Computed values

Within optB88-vdW//rev-vdW-DF2, the elementary step SiH2I2* → SiHI2* + H* on the Si termination of tetragonal WSi2(112) at 6.4 nm⁻² Br precoverage (1.24 nm² cell) (remark: the same calculation in rev-vdW-DF2 missed its lab check on clean surfaces' barriers; the layer has a lower arrangement that the search missed; the surface itself rearranges; the layer rearranges into a higher form than its reference, and a lower one may exist; it binds differently on the clean surface) is found to have a change in apparent activation energy relative to the clean surface, both measured from the gas phase of 1.71 eV.